Simulation summary

Formula	Symmetry	System	Theory	Result
intermetallic Ta6WMo5	#71	scandium substitutional on tantalum (next to 7 Mo and 1 W), 16.7% Sc doping	r²SCAN	cell length a 4.557 angstrom; b-axis length 6.469 angstrom; unit-cell parameter c 13.73 angstrom; mean dopant-site bond length (CN = 8) 2.835 angstrom; relative change in mean atomic volume 1.203 %
zirconium chromium aluminum carbide Zr3CrAl2C2	#156	iron substitutional on chromium, 1 of 4 replaced	r²SCAN	cell length a 3.246 angstrom; unit-cell parameter c 14.00 angstrom; mean dopant-site bond length (CN = 3) 2.089 angstrom; relative change in mean atomic volume -0.662 %
GaAlTeS	P3m1	-	HSE06+D3	cell length a 3.832 angstrom; unit-cell parameter c 8.342 angstrom; mass density 4.012 g/cm^3; average nearest-neighbor distance ⟨d_NN⟩ 2.461 angstrom; average distance d_avg from Te to the 3 nearest atoms 2.603 angstrom
copper indium chloride CuInCl4	#82	-	r²SCAN	cell length a 5.429 angstrom; unit-cell parameter c 10.84 angstrom